DFT results

optB88-vdW//rev-vdW-DF2 gives Ti(CH3)Cl3* → TiCl3* + CH3* on Ti-precovered, Al-terminated Al3Ti(110) (17.9 Ti/nm²) (supercell area of 1.4 nm²) (remark: the same calculation in rev-vdW-DF2 missed its lab check on clean surfaces' barriers; the saddle has no imaginary mode on a rigid slab; the surface itself rearranges) an energy of the activated complex relative to the reactant in the gas phase of -6.08 eV. optB86b-vdW on r2SCAN geometries gives a W interstitial in zirconium disilicide (Cmcm, #63) (remark: not checked against measurements) a dissolution energy of W, referenced to bulk W of 2.08 eV. optB88-vdW on rev-vdW-DF2 geometries predicts that an ordered monolayer of the carboxylic acid C7HF5O2 (R-COOH → RCOO* + ½ H2, R = pentafluorophenyl) on clean RuAl(110) surface (coverage 2.66 molecules nm⁻², 1 per surface cell) (remark: not checked against measurements; r2SCAN+rVV10's magnetism here may be an artefact; noisy by about 0.05 eV) has a Φ_bare of 4.91 eV. PBEsol on r2SCAN geometries gives Ge on Ni's site in amorphous Ni50Ta50 (mean over sites) (remark: the same calculation in r2SCAN missed its lab check; a learned potential made the glass; only 2 sites gave a value; sites were chosen for an easy hop of the host's atom) a Q − Q_self for the vacancy hop, with Ni as the self-diffusing atom (barrier difference less binding) of -0.32 eV. HSE06 on r2SCAN geometries gives an H atom (neighbours Zn at 1.59 Å (which has 3 O), In at 1.86 Å (4 O); nearest O at 2.27 and 2.51 Å) at an O vacancy with one H 2.9 Å away (charge 0; as H on metal; the missing O was bonded to 3 In and 1 Zn; the metals nearest to the vacant site are In at 2.1 Å, In at 2.2 Å, Zn at 2.3 Å, In at 2.3 Å and In at 3.6 Å) in amorphous mixed oxide of indium, gallium and zinc in the atomic proportions 4:1:1 (remark: not checked against measurements; a learned potential made the glass; it may ionize in a larger cell; this form is never the stable one in HSE06) an A_iso(¹H) of 22.7 MHz, a ¹H hyperfine coupling tensor principal component (smallest in magnitude) of 21.4 MHz, a middle eigenvalue of the ¹H hyperfine matrix (ordered by magnitude) of 21.6 MHz and a principal hyperfine parameter Aii of ¹H (largest in magnitude) of 24.9 MHz. HSE06 on r2SCAN geometries predicts that a Ga atom (bonded to 5 O; to 6 O without the defect; 3.90 Å from the defect) at an O vacancy (charge +2; the missing O was bonded to 3 Ga; nearest metals Ga at 1.9 Å, Ga at 2.1 Å, Ga at 2.4 Å, Ga at 3.5 Å and Ga at 3.5 Å) in a-Ga2O3 (remark: such values missed their lab check; a learned potential made the glass) has a C_Q(⁷¹Ga) of 14.8 MHz. DD-RSH-CAM gives a substitutional Si impurity at the Zn site in ordered Mg0.25Zn0.75Se (P-43m, #215) (atomically ordered alloy) (remark: a further charge may be stable) a highest stable charge state of 2 e and a lowest stable defect charge state of 0.00 e. PBEsol on HSE06 geometries gives Nb on Hf's site in monoclinic HfO2 (P21/c) (charge 0, spin 1/2, about C1 symmetry, nucleus: Nb with 7 O at 2.00 to 2.26 Å, part of the defect and with the most spin) (remark: transition-metal guests' couplings missed their lab check; the orbital term is left out, and may be large) an anisotropic hyperfine constant b of ⁹³Nb (A∥ = a + 2b) of 99.4 MHz. HISS predicts that Mn on Hf's site in HfSiO4 (I41/amd) (net spin 5 μB at charge +2 and 4 μB at charge +1) (remark: the spin is unsure; such values missed their lab check) has an E(q = +1, Req of q = +2) − E(q = +1, Req of q = +1) of 1.95 eV. r2SCAN on r2SCAN+rVV10 geometries predicts that an O atom (bonded to 3 Ga of the surface) of reacted W(CO)6 (split into C6O5W (on Ga and N) and O (on Ga)) on clean GaN(10-10) (1.01 nm⁻² coverage) (remark: other products may be lower) has a Bader atomic charge q(O) in the electronic ground state of -1.30 e, an O Bader charge (core-hole state, incl. hole charge) of -0.79 e and an extra electrons in the adsorbate's Bader volumes with the core hole relative to the ground state (overestimate of charge transfer) of 0.24. r2SCAN gives the P6₃mc phase of GaN with 1.39% of its gallium atoms replaced by zirconium (6.1×10²⁰ cm⁻³) (without spin-orbit coupling, periodic arrangement of neutral dopant atoms, undoped bulk r2SCAN cell dimensions) (remark: not checked against measurements) a doped-to-undoped band velocity ratio at the Fermi surface, corrected for supercell band folding of 0.98, a spectral weight retained by the unfolded band at EF of 98 %, a fraction of the band's weight on zirconium at the Fermi surface of 0.9 % and a wavefunction weight of the undoped band on the replaced atom at kF of 0.5 %. r2SCAN predicts that a substitutional vanadium impurity at the Zn site in indium gallium zinc oxide (R3m, #160) (ordered structure, charge state +1, 2 unpaired electrons) has a distance between V and its 3 nearest O neighbours of 1.93 Å, a V–O bond-stretching stiffness for each of the 3 O atoms closest to V of 10.0 eV/Å², a V–O distance (4th nearest O atom) of 1.99 Å, a spring constant along the line from vanadium to the 4th closest oxygen atom of 5.5 eV/Å², a V–O distance (5th nearest O atom) of 2.21 Å and a spring constant along the line from vanadium to the 5th closest oxygen atom of 0.8 eV/Å².